Simulation summary

Within transition-state theory on optB88-vdW//r²SCAN+rVV10, the reaction N-H* + Hf(NEtMe)4 → N-Hf(NEtMe)3* + HNEtMe (Hf(NEtMe)4 = tetrakis(ethylmethylamido)hafnium) at a full inhibitor layer of acetylacetone (enol) (bound by Hacac + NH2* → C5H7O2* + NH3; 3.4 per nm²) on a-Si₃N₄ surface bearing 4.3 NH₂ groups and 4.3 NH groups per nm² (1.16 nm² periodic slab, gas held at 10 Pa) (remark: not checked against measurements; from a constrained structure, not a true saddle; its edge-sharing tetrahedra may be unusually reactive; one patch of a glass that a learned potential made; the final products' energy is unknown; the slab has a lower form; with estimated vibrations) is found to have a log10 of the net rate per site in s⁻¹, ignoring competing reactions (150 °C) of -84.9, a log10 of the net rate per site in s⁻¹, ignoring competing reactions (250 °C) of -69.7 and a log10 of the net rate per site in s⁻¹, ignoring competing reactions (350 °C) of -59.3.

The reaction WF6 → WF5* + F* at a full inhibitor layer of acetic acid (bound by AcOH + OH* → C2H3O2* + H2O; 3.4 per nm²), less one molecule per cell, on a-SiO₂ slab with 4.1 surface OH per nm² (1.45 nm² periodic slab, gas held at 10 Pa) was studied in transition-state theory on r²SCAN+rVV10 (remark: not checked against measurements; one patch of a glass that a learned potential made; the product can fall back, so it assumes a further step that takes 1 s; the slab has a lower form; with estimated vibrations), where its log10 of the net rate per site in s⁻¹, ignoring competing reactions (250 °C) equals -12.5, its log10 of the net rate per site in s⁻¹, ignoring competing reactions (400 °C) equals -12.9 and its log10 of the net rate per site in s⁻¹, ignoring competing reactions (550 °C) equals -13.2.